## amorphous SiO2 with 4.1 OH per nm², dicobalt hexacarbonyl tert-butylacetylene adsorbed on a full inhibitor layer of (dimethylamino)trimethylsilane (bound by SiMe3(NMe2) + H* → SiC3H9* + C2H7N; 2.8 per nm²), less one molecule per cell,, 1.45 nm² cell, gas at 10 Pa
transition-state theory on HSE06-D3(BJ)//r²SCAN+rVV10 results
remark: not checked against measurements; one patch of a glass that a learned potential made; the slab has a lower form; with estimated vibrations
log10 of the equilibrium site occupancy (fraction of sites) by the intact molecule at 250 °C, neglecting reactions: -6.8

## hydroxylated monoclinic HfO₂(-111) surface with 2.3 terminal and 2.3 bridging OH groups per nm², tetrakis(ethylmethylamido)hafnium adsorbed, 1.31 nm² surface unit cell, gas-phase pressure of 10 Pa
transition-state theory on HSE06-D3(BJ)//r²SCAN+rVV10 results
remark: not checked against measurements
log10 of the equilibrium site occupancy (fraction of sites) by the intact molecule at 250 °C, neglecting reactions: 0.0

## bare W(110), reaction [C4H9S]* + MoOF4 → F* + [C4H9S]MoOF3* at a full inhibitor layer of butanethiol (bound by BuSH → C4H9S* + ½ H2; 6.1 per nm²), 1.48 nm² cell, gas at 10 Pa
transition-state theory on rev-vdW-DF2//r²SCAN+rVV10 results
remark: not checked against measurements; from a constrained structure, not a true saddle; the adsorbed precursor is ionized, so this holds only at about one per cell; the top may be a constrained point on the way into the layer; with estimated vibrations
lg(k/s⁻¹) for the reaction starting from the adsorbed state, 400 °C: -5.8

## clean Ru(10-10) surface, reaction [C5H14NSi]* + HfCl4 → Cl* + [C5H14NSi]HfCl3* at a full inhibitor layer of (dimethylamino)trimethylsilane (bound by SiMe3(NMe2) → SiC5H14N* + ½ H2; 2.2 per nm²), slab cell with a surface area of 0.92 nm²
r²SCAN+rVV10 results
remark: not checked against measurements; a product has no bond to the surface, and might desorb; its electronic state is in doubt; r2SCAN+rVV10's magnetism here may be an artefact
energy of the adsorbed products relative to the separated reactants: -0.47 eV